Simulation summary

gaseous NSi2H6 (name: disilylaminyl radical) was studied in ωB97M-V//ωB97X-D3(BJ), where its N 2p share of the orbital emptied by vertical ionization equals 71 %, its H 1s share of the orbital emptied by vertical ionization equals 23 % and its root-mean-square radius of the orbital emptied by vertical ionization equals 1.6 Å. gaseous As(NCO)3 (name: tris(isocyanato)arsine) was studied in ωB97M-V//ωB97X-D3(BJ), where its N 2p share of the orbital emptied by vertical ionization equals 40 %, its As 4p share of the orbital emptied by vertical ionization equals 22 %, its O 2p share of the orbital emptied by vertical ionization equals 17 %, its As 4s share of the orbital emptied by vertical ionization equals 14 % and its root-mean-square radius of the orbital emptied by vertical ionization equals 2.2 Å. gaseous Nb(NtBu)H3 (name: (tert-butylimido)trihydridoniobium) was studied in ωB97M-V//ωB97X-D3(BJ), where its N 2p share of the orbital emptied by vertical ionization equals 50 %, its Nb 4d share of the orbital emptied by vertical ionization equals 24 %, its C 2p share of the orbital emptied by vertical ionization equals 15 %, its H 1s share of the orbital emptied by vertical ionization equals 7 % and its root-mean-square radius of the orbital emptied by vertical ionization equals 1.7 Å. gaseous GeN (name: germanium mononitride) was studied in ωB97M-V//ωB97X-D3(BJ), where its N 2p share of the orbital emptied by vertical ionization equals 64 %, its Ge 4p share of the orbital emptied by vertical ionization equals 32 % and its root-mean-square radius of the orbital emptied by vertical ionization equals 1.4 Å. Within ωB97M-V//ωB97X-D3(BJ), gaseous PH2(NMe2) (name: (dimethylamino)phosphine) is found to have a N 2p share of the orbital emptied by vertical ionization of 65 %, a H 1s share of the orbital emptied by vertical ionization of 25 % and a root-mean-square radius of the orbital emptied by vertical ionization of 1.6 Å. Within ωB97M-V//ωB97X-D3(BJ), gaseous SiH(NH2)3 (name: triaminosilane) is found to have a N 2p share of the orbital emptied by vertical ionization of 98 % and a root-mean-square radius of the orbital emptied by vertical ionization of 1.9 Å. gaseous HfCl3(NEtMe) (name: trichloro(ethylmethylamido)hafnium) was studied in ωB97M-V//ωB97X-D3(BJ), where its N 2p share of the orbital emptied by vertical ionization equals 63 %, its H 1s share of the orbital emptied by vertical ionization equals 12 %, its Hf 5d share of the orbital emptied by vertical ionization equals 8 %, its C 2p share of the orbital emptied by vertical ionization equals 7 %, its Cl 3p share of the orbital emptied by vertical ionization equals 6 % and its root-mean-square radius of the orbital emptied by vertical ionization equals 1.7 Å. gaseous SnCl(NMe2)2 (name: chlorobis(dimethylamido)tin) was studied in ωB97M-V//ωB97X-D3(BJ) (remark: spin-contaminated), where its N 2p share of the orbital emptied by vertical ionization equals 54 %, its Sn 5s share of the orbital emptied by vertical ionization equals 13 %, its Sn 5p share of the orbital emptied by vertical ionization equals 12 %, its H 1s share of the orbital emptied by vertical ionization equals 10 %, its Cl 3p share of the orbital emptied by vertical ionization equals 5 % and its root-mean-square radius of the orbital emptied by vertical ionization equals 2.0 Å. Within ωB97M-V//ωB97X-D3(BJ), gaseous TiCl3(NMe2) (name: trichloro(dimethylamido)titanium) is found to have a N 2p share of the orbital emptied by vertical ionization of 57 %, a H 1s share of the orbital emptied by vertical ionization of 14 %, a Cl 3p share of the orbital emptied by vertical ionization of 12 %, a Ti 3d share of the orbital emptied by vertical ionization of 12 %, a C 2p share of the orbital emptied by vertical ionization of 4 % and a root-mean-square radius of the orbital emptied by vertical ionization of 1.8 Å. Within ωB97M-V//ωB97X-D3(BJ), gaseous SiMe3(dmp) (name: (3-dimethylaminopropyl)trimethylsilane) is found to have a N 2p share of the orbital emptied by vertical ionization of 66 %, a H 1s share of the orbital emptied by vertical ionization of 22 %, a C 2p share of the orbital emptied by vertical ionization of 6 %, a N 2s share of the orbital emptied by vertical ionization of 4 % and a root-mean-square radius of the orbital emptied by vertical ionization of 1.5 Å. gaseous SnMe(NMe2)3 (name: tris(dimethylamido)(methyl)tin) was studied in ωB97M-V//ωB97X-D3(BJ), where its N 2p share of the orbital emptied by vertical ionization equals 78 %, its H 1s share of the orbital emptied by vertical ionization equals 18 % and its root-mean-square radius of the orbital emptied by vertical ionization equals 2.3 Å. gaseous NiCl(NH2) (name: amidochloronickel) was studied in ωB97M-V//ωB97X-D3(BJ) (remark: spin-contaminated), where its N 2p share of the orbital emptied by vertical ionization equals 92 %, its Ni 3d share of the orbital emptied by vertical ionization equals 5 % and its root-mean-square radius of the orbital emptied by vertical ionization equals 1.2 Å. Within ωB97M-V//ωB97X-D3(BJ), gaseous Cu(nacnac)(PH3) (name: (N,N'-dimethyl-2,4-pentanediiminato)(phosphine)copper) is found to have a N 2p share of the orbital emptied by vertical ionization of 46 %, a C 2p share of the orbital emptied by vertical ionization of 43 %, a H 1s share of the orbital emptied by vertical ionization of 6 % and a root-mean-square radius of the orbital emptied by vertical ionization of 2.0 Å. gaseous Hguan (name: N,N'-diisopropyl-N'',N''-dimethylguanidine) was studied in ωB97M-V//ωB97X-D3(BJ), where its N 2p share of the orbital emptied by vertical ionization equals 77 %, its C 2p share of the orbital emptied by vertical ionization equals 10 %, its H 1s share of the orbital emptied by vertical ionization equals 9 % and its root-mean-square radius of the orbital emptied by vertical ionization equals 1.9 Å. gaseous Ti(NMe2)(OH)3 (name: (dimethylamido)trihydroxotitanium) was studied in ωB97M-V//ωB97X-D3(BJ), where its N 2p share of the orbital emptied by vertical ionization equals 64 %, its H 1s share of the orbital emptied by vertical ionization equals 16 %, its Ti 3d share of the orbital emptied by vertical ionization equals 10 %, its O 2p share of the orbital emptied by vertical ionization equals 4 % and its root-mean-square radius of the orbital emptied by vertical ionization equals 1.6 Å. Within ωB97M-V//ωB97X-D3(BJ), gaseous ZnF(NH2) (name: amidofluorozinc) is found to have a N 2p share of the orbital emptied by vertical ionization of 91 % and a root-mean-square radius of the orbital emptied by vertical ionization of 1.2 Å. gaseous SH(NEtMe) (name: (ethylmethylamido)hydridosulfur) was studied in ωB97M-V//ωB97X-D3(BJ), where its N 2p share of the orbital emptied by vertical ionization equals 65 %, its H 1s share of the orbital emptied by vertical ionization equals 22 %, its C 2p share of the orbital emptied by vertical ionization equals 5 % and its root-mean-square radius of the orbital emptied by vertical ionization equals 1.6 Å. gaseous WOF4(NHMe2) (name: (dimethylamine)tetrafluorooxotungsten) was studied in ωB97M-V//ωB97X-D3(BJ), where its N 2p share of the orbital emptied by vertical ionization equals 54 %, its H 1s share of the orbital emptied by vertical ionization equals 17 %, its O 2p share of the orbital emptied by vertical ionization equals 10 %, its C 2p share of the orbital emptied by vertical ionization equals 9 % and its root-mean-square radius of the orbital emptied by vertical ionization equals 1.9 Å. Within ωB97M-V//ωB97X-D3(BJ), gaseous WF5(NHtBu) (name: (tert-butylamido)pentafluorotungsten) is found to have a N 2p share of the orbital emptied by vertical ionization of 56 %, a C 2p share of the orbital emptied by vertical ionization of 16 %, a W 5d share of the orbital emptied by vertical ionization of 12 %, a F 2p share of the orbital emptied by vertical ionization of 11 % and a root-mean-square radius of the orbital emptied by vertical ionization of 1.7 Å. gaseous InMe2(NC4H8) (name: dimethyl(pyrrolidino)indium) was studied in ωB97M-V//ωB97X-D3(BJ), where its N 2p share of the orbital emptied by vertical ionization equals 72 %, its H 1s share of the orbital emptied by vertical ionization equals 13 %, its C 2p share of the orbital emptied by vertical ionization equals 6 %, its In 5p share of the orbital emptied by vertical ionization equals 6 % and its root-mean-square radius of the orbital emptied by vertical ionization equals 1.5 Å. gaseous disilazane was studied in ωB97M-V//ωB97X-D3(BJ), where its N 2p share of the orbital emptied by vertical ionization equals 67 %, its H 1s share of the orbital emptied by vertical ionization equals 30 % and its root-mean-square radius of the orbital emptied by vertical ionization equals 1.8 Å. gaseous GeCl2(NH2)2 (name: diaminodichlorogermane) was studied in ωB97M-V//ωB97X-D3(BJ), where its N 2p share of the orbital emptied by vertical ionization equals 86 %, its Cl 3p share of the orbital emptied by vertical ionization equals 12 % and its root-mean-square radius of the orbital emptied by vertical ionization equals 1.9 Å. Within ωB97M-V//ωB97X-D3(BJ), gaseous SiCl2(NMe2)2 (name: dichlorobis(dimethylamino)silane) is found to have a N 2p share of the orbital emptied by vertical ionization of 69 %, a H 1s share of the orbital emptied by vertical ionization of 17 %, a Cl 3p share of the orbital emptied by vertical ionization of 6 %, a C 2p share of the orbital emptied by vertical ionization of 5 % and a root-mean-square radius of the orbital emptied by vertical ionization of 1.7 Å. Within ωB97M-V//ωB97X-D3(BJ), gaseous BCl2(Me-amd) (name: dichloro(N,N'-dimethylacetamidinato)borane) is found to have a N 2p share of the orbital emptied by vertical ionization of 80 %, a H 1s share of the orbital emptied by vertical ionization of 10 %, a Cl 3p share of the orbital emptied by vertical ionization of 5 % and a root-mean-square radius of the orbital emptied by vertical ionization of 1.8 Å. gaseous GaH(NMe2)2 (name: bis(dimethylamido)hydridogallium) was studied in ωB97M-V//ωB97X-D3(BJ), where its N 2p share of the orbital emptied by vertical ionization equals 77 %, its H 1s share of the orbital emptied by vertical ionization equals 19 % and its root-mean-square radius of the orbital emptied by vertical ionization equals 2.3 Å. Within ωB97M-V//ωB97X-D3(BJ), gaseous NHBr (name: bromohydridonitrogen) is found to have a N 2p share of the orbital emptied by vertical ionization of 64 %, a Br 4p share of the orbital emptied by vertical ionization of 36 % and a root-mean-square radius of the orbital emptied by vertical ionization of 1.4 Å. gaseous SnH(NH2)3 (name: triamidohydridotin) was studied in ωB97M-V//ωB97X-D3(BJ), where its N 2p share of the orbital emptied by vertical ionization equals 98 % and its root-mean-square radius of the orbital emptied by vertical ionization equals 2.1 Å. gaseous GeCl3(NHMe) (name: trichloro(methylamino)germane) was studied in ωB97M-V//ωB97X-D3(BJ), where its N 2p share of the orbital emptied by vertical ionization equals 74 %, its H 1s share of the orbital emptied by vertical ionization equals 10 %, its Cl 3p share of the orbital emptied by vertical ionization equals 8 % and its root-mean-square radius of the orbital emptied by vertical ionization equals 1.5 Å. Within ωB97M-V//ωB97X-D3(BJ), gaseous ZnCl(NC4H8) (name: chloro(pyrrolidino)zinc) is found to have a N 2p share of the orbital emptied by vertical ionization of 75 %, a H 1s share of the orbital emptied by vertical ionization of 14 %, a C 2p share of the orbital emptied by vertical ionization of 5 % and a root-mean-square radius of the orbital emptied by vertical ionization of 1.5 Å. Within ωB97M-V//ωB97X-D3(BJ), gaseous HfCl3(NMe2) (name: trichloro(dimethylamido)hafnium) is found to have a N 2p share of the orbital emptied by vertical ionization of 63 %, a H 1s share of the orbital emptied by vertical ionization of 16 %, a Hf 5d share of the orbital emptied by vertical ionization of 8 %, a Cl 3p share of the orbital emptied by vertical ionization of 6 %, a C 2p share of the orbital emptied by vertical ionization of 4 % and a root-mean-square radius of the orbital emptied by vertical ionization of 1.7 Å. Within ωB97M-V//ωB97X-D3(BJ), gaseous ZrCl3(NHMe) (name: trichloro(methylamido)zirconium) is found to have a N 2p share of the orbital emptied by vertical ionization of 69 %, a Cl 3p share of the orbital emptied by vertical ionization of 9 %, a H 1s share of the orbital emptied by vertical ionization of 9 %, a Zr 4d share of the orbital emptied by vertical ionization of 8 % and a root-mean-square radius of the orbital emptied by vertical ionization of 1.6 Å. gaseous GaH2(NHMe) (name: dihydrido(methylamido)gallium) was studied in ωB97M-V//ωB97X-D3(BJ), where its N 2p share of the orbital emptied by vertical ionization equals 77 %, its H 1s share of the orbital emptied by vertical ionization equals 11 %, its Ga 4p share of the orbital emptied by vertical ionization equals 8 % and its root-mean-square radius of the orbital emptied by vertical ionization equals 1.4 Å.